Simulation summary

[PET-OMat-S (machine-learned potential)] Mg2RhCuO6 [R3, rhombohedral]: elastic stiffness coefficient c44 = 53.20 GPa, VRH Poisson's ratio = 0.341, longitudinal sound velocity v_l (polycrystalline) = 6.577 km/s, transverse sound velocity v_t of the polycrystalline aggregate = 3.233 km/s, Debye characteristic temperature from elastic data = 495.9 K
[PET-OMat-S (machine-learned potential)] Ir2TiCuAl2 [P4mm]: elastic stiffness coefficient c44 = 108.9 GPa, VRH Poisson's ratio = 0.293, longitudinal sound velocity v_l (polycrystalline) = 5.005 km/s, transverse sound velocity v_t of the polycrystalline aggregate = 2.707 km/s, Debye characteristic temperature from elastic data = 369.8 K
[MACE-MPA-0 (machine-learned potential)] Fe3Co2Pt [P-3m1, trigonal]: elastic stiffness coefficient c44 = 57.61 GPa, VRH Poisson's ratio = 0.361, longitudinal sound velocity v_l (polycrystalline) = 5.319 km/s, transverse sound velocity v_t of the polycrystalline aggregate = 2.479 km/s, Debye characteristic temperature from elastic data = 357.0 K
[HISS] HfPdAgAl [F-43m, cubic]: elastic stiffness coefficient c44 = 62.74 GPa, VRH Poisson's ratio = 0.393
[PET-OMat-S (machine-learned potential)] Fe2NiB3 [R32, rhombohedral] (remark: doubtful: the cell is unstable against strain in DFT): elastic stiffness coefficient c44 = 187.7 GPa, VRH Poisson's ratio = 0.323, longitudinal sound velocity v_l (polycrystalline) = 7.568 km/s, transverse sound velocity v_t of the polycrystalline aggregate = 3.874 km/s, Debye characteristic temperature from elastic data = 636.8 K
[MACE-MPA-0 (machine-learned potential)] Ti2MnPt2CuIn2 [P-4m2], on the lattice of Ti2MnPt2CuAl2: elastic stiffness coefficient c44 = 114.4 GPa, VRH Poisson's ratio = 0.417, longitudinal sound velocity v_l (polycrystalline) = 5.184 km/s, transverse sound velocity v_t of the polycrystalline aggregate = 1.957 km/s, Debye characteristic temperature from elastic data = 273.0 K
[MACE-MPA-0 (machine-learned potential)] rhombohedral NiLa2MnO6 [R-3]: elastic stiffness coefficient c44 = 31.18 GPa, VRH Poisson's ratio = 0.372, longitudinal sound velocity v_l (polycrystalline) = 5.536 km/s, transverse sound velocity v_t of the polycrystalline aggregate = 2.502 km/s, Debye characteristic temperature from elastic data = 365.5 K
[MACE-MPA-0 (machine-learned potential)] Zr4C2AsSe [P-6m2, hexagonal]: elastic stiffness coefficient c44 = 96.90 GPa, VRH Poisson's ratio = 0.260, longitudinal sound velocity v_l (polycrystalline) = 6.207 km/s, transverse sound velocity v_t of the polycrystalline aggregate = 3.534 km/s, Debye characteristic temperature from elastic data = 458.6 K
[DFT-LDA] MgTlAlTe4 [I-4]: elastic stiffness coefficient c44 = 20.84 GPa, VRH Poisson's ratio = 0.298, longitudinal sound velocity v_l (polycrystalline) = 3.103 km/s, transverse sound velocity v_t of the polycrystalline aggregate = 1.664 km/s, Debye characteristic temperature from elastic data = 173.6 K
[SevenNet-0 (machine-learned potential)] Ni5Cu3 [R-3m, rhombohedral]: elastic stiffness coefficient c44 = 52.53 GPa, VRH Poisson's ratio = 0.345, longitudinal sound velocity v_l (polycrystalline) = 5.416 km/s, transverse sound velocity v_t of the polycrystalline aggregate = 2.632 km/s, Debye characteristic temperature from elastic data = 395.2 K
[MACE-MPA-0 (machine-learned potential)] Pb3SnMgTe5 [R3m, rhombohedral]: elastic stiffness coefficient c44 = 29.57 GPa, VRH Poisson's ratio = 0.279, longitudinal sound velocity v_l (polycrystalline) = 3.072 km/s, transverse sound velocity v_t of the polycrystalline aggregate = 1.701 km/s, Debye characteristic temperature from elastic data = 175.6 K
[HISS] Hf5WZn2 [I4/mmm, tetragonal] (remark: doubtful: the cell is unstable against strain in DFT): elastic stiffness coefficient c44 = 118.8 GPa, VRH Poisson's ratio = 0.284, longitudinal sound velocity v_l (polycrystalline) = 4.180 km/s, transverse sound velocity v_t of the polycrystalline aggregate = 2.296 km/s, Debye characteristic temperature from elastic data = 283.4 K